Computed values

Compound & System & Theory & Remark & Result \\
\hline
CH3N(C)CH2CH2NC on Al/Co-terminated CoAl(110) & - & rev-vdW-DF2 & - & shortest adsorbate-to-substrate C–Co bond distance 1.76 Å; shortest adsorbate-to-substrate C–Al bond distance 2.30 Å; longest C-N bond length in the adsorbate 1.46 Å; C–C bond length in the adsorbate 1.54 Å \\
bare Cu(111) & F atom (in F3Ge; bonded to Ge) of reacted GeF4 (split into F3Ge (on Cu) and F (on Cu)), coverage 1.14 per nm² & r²SCAN ΔSCF on r²SCAN+rVV10 geometries & not checked against measurements; other products may be lower & F 1s binding energy shift relative to F bonded to Ge in gas-phase GeF4 (work function of the adsorbate-free surface added) -4.73 eV; F 1s binding-energy shift excluding final-state relaxation, relative to F bound to Ge in gaseous GeF4 and aligned to the vacuum level by adding the adsorbate-free work function -1.97 eV; core-hole screening part of the F 1s CLS relative to F bonded to Ge in an isolated GeF4 molecule, with the pre-adsorption surface work function added to the binding energy -2.76 eV \\